First-principles data

compound & symmetry & method & ΔH$_f$ [eV per atom] \\
\hline
ferroelectric SrBi$_2$Ta$_2$O$_9$ & - & r2SCAN meta-GGA & -2.6 \\
SrTeO3 & Ama2 & r2SCAN meta-GGA & -2.1 \\
Ta$_3$In & #123 & DFT (PBEsol) & 0.0 \\
Ba3Ge2C6H3 & P3m1 & r2SCAN meta-GGA & -0.4 \\